compound & symmetry & system & functional & remark & defect formation enthalpy ΔH$_f$ [eV] \\
\hline
Sr$_3$Zn$_8$Ga$_3$ & P$\bar{1}$ & point defect $\mathrm{V_{Sr}}^{0}$ (next to 4 Ga and 12 Zn), 28-atom supercell, elemental reference states & HSE06 & doubtful: it includes the strain energy of another functional's geometry & 1.96 \\
Ni$_6$InSb & P$\bar{6}$m2 & point defect $\mathrm{Sb_{Ni}}^{0}$ (site 1 of 2), 24-atom supercell, elemental reference states & PBEsol & - & 1.65 \\
Rh$_2$Pt & I4/mmm & point defect $\mathrm{V_{Rh}}^{0}$, Pt-rich limit, 27-atom supercell & HSE06 & doubtful: it includes the strain energy of another functional's geometry & 1.43 \\
Hf$_5$S$_5$Se$_3$Te$_2$ & Cm & point defect $\mathrm{Se_{Te}}^{0}$ (site 1 of 2), 30-atom supercell, elemental reference states & mBEEF & doubtful: it includes the strain energy of another functional's geometry & -0.90 \\